Computed values

## lithium chloride (space group Immm, orthorhombic), point defect Zn(Li), (110)-oriented, in-plane biaxial strain of +1.5%, 1 of 27 sites doped
GGA-PBE results
net spin moment of the cell: 1 μB
largest spin moment on one atom: 0.866 μB

## Al3GaN4 (space group P3m1), Si substituting for Ga (site 1 of 2), 25% Si
DFT-LDA results
remark: doubtful
net spin moment of the cell: 0.108 μB
largest spin moment on one atom: 0.052 μB

## Zn2SeTe (space group Pm, monoclinic), point defect Vac(Zn)^× (site 1 of 6), 24 atoms per supercell
GGA-PBEsol results
remark: doubtful: the moment doesn't fit the electron count, so bands are partly filled on this k-mesh
net spin moment of the cell: 0.695 μB
largest spin moment on one atom: 0.082 μB

## Hf2ZrTiS8 (space group P2/m, monoclinic), point defect Vac(S)^× (next to 2 Hf and 1 Zr), 24 atoms per supercell
vdW-DF2 results
remark: doubtful: the moment doesn't fit the electron count, so bands are partly filled on this k-mesh
net spin moment of the cell: 1.094 μB
largest spin moment on one atom: 0.336 μB

## β-manganese pyrovanadate, point defect Va(O)^× (4-fold site), 33 atoms per supercell
GGA-PBE results
net spin moment of the cell: 32 μB
largest spin moment on one atom: 3.808 μB

## Sc2Y2AlN5 (space group R3m, rhombohedral), point defect Vac(Sc)^× (site 1 of 2), 30 atoms per supercell
GGA-PBEsol results
remark: doubtful: the moment doesn't fit the electron count, so bands are partly filled on this k-mesh
net spin moment of the cell: 1.891 μB
largest spin moment on one atom: 0.188 μB

## nickel orthotellurate (space group R3, rhombohedral), point defect Fe(Ni) (site 3 of 3), substitution level 1/12
GGA-PBE results
net spin moment of the cell: 10.07 μB
largest spin moment on one atom: 3.682 μB

## sodium yttrium fluoride (space group R-3m, rhombohedral), point defect Ti(Y), substitution level 1/4
r²SCAN results
net spin moment of the cell: 1 μB
largest spin moment on one atom: 0.938 μB

## Al2SeS, point defect P(Se) in a sheet, substitution level 1/9
PBE+D3(BJ) results
remark: doubtful
net spin moment of the cell: 1 μB

## Hf2TiS3Se3 (space group P3m1, trigonal), point defect As(S) (site 3 of 3), 16.7% As doping
PBE+D3(BJ) results
remark: doubtful
net spin moment of the cell: 0.163 μB
largest spin moment on one atom: 0.054 μB

## MgMnO3 ilmenite, point defect Vac(Mg)^×, 40 atoms per supercell
GGA-PBEsol results
remark: doubtful: the moment doesn't fit the electron count, so bands are partly filled on this k-mesh
net spin moment of the cell: 1.817 μB
largest spin moment on one atom: 2.628 μB

## Li2NbAsO6 (space group R3, rhombohedral), point defect Mo(Nb), substitution level 1/4
GGA-PBE results
remark: doubtful
net spin moment of the cell: 1 μB

## Ba2Sr2MoRuO8 (space group C2), Y substituting for Sr (site 1 of 2), 1 in 6
optB88-vdW results
net spin moment of the cell: 1 μB
largest spin moment on one atom: 0.461 μB

## potassium molybdate(VI) (space group Fd-3m, cubic), Mo-site vanadium, 25% V doping
r²SCAN results
net spin moment of the cell: 1 μB
largest spin moment on one atom: 0.245 μB

## Hf3Si3N8 (space group R3, rhombohedral), point defect Vac(N)^× (next to 1 Si), 28 atoms per supercell
WC results
net spin moment of the cell: 1 μB
largest spin moment on one atom: 0.291 μB

## lithium chromium oxide (space group C2/m, monoclinic), point defect F(O), substitution level 1/16
r²SCAN results
net spin moment of the cell: 1 μB
largest spin moment on one atom: 2.645 μB

## Sn4S7Se (space group Pm, monoclinic), point defect As(S) (site 7 of 7), substitution level 1/14
r²SCAN+rVV10 results
remark: doubtful
net spin moment of the cell: 1 μB

## Hg4GaVO8 (space group F222, orthorhombic), point defect Va(Hg)^× (site 2 of 2), 28 atoms per supercell
GGA-PBEsol results
net spin moment of the cell: 2.001 μB
largest spin moment on one atom: 0.261 μB

## WVS4, point defect Va(V)^× in a sheet, 36 atoms per supercell
HSEsol results
net spin moment of the cell: 5 μB
largest spin moment on one atom: 0.751 μB

## RbLiCu2Te2 (space group P-3m1), neutral Te-on-Cu antisite, 24-atom cell
GGA-PBE results
remark: doubtful: the moment doesn't fit the electron count, so bands are partly filled on this k-mesh
net spin moment of the cell: 0.554 μB
largest spin moment on one atom: 0.093 μB

## Ga3AlAs2P2 (space group P1), Pb substituting for Ga (site 3 of 3), 1 in 12
GGA-PBE results
remark: doubtful: the moment doesn't fit the electron count, so bands are partly filled on this k-mesh
net spin moment of the cell: 0.553 μB
largest spin moment on one atom: 0.049 μB

## perovskite KNiF3 (space group Pm-3m), Ba substituting for K, 25% Ba
r²SCAN results
remark: doubtful: the cells may be in different spin or electronic states, so their differences needn't come from the stated change
net spin moment of the cell: 7 μB

## rhombohedral BiFeO3 (space group R3c), Cd substituting for Bi, 1 in 6
revPBE results
net spin moment of the cell: 1 μB
largest spin moment on one atom: 3.774 μB

## MgCd5S3Se3 (space group P3m1, trigonal), point defect Vac(Cd)^× (site 5 of 5), 36 atoms per supercell
PW91 results
remark: doubtful: the moment doesn't fit the electron count, so bands are partly filled on this k-mesh
net spin moment of the cell: 1.395 μB
largest spin moment on one atom: 0.179 μB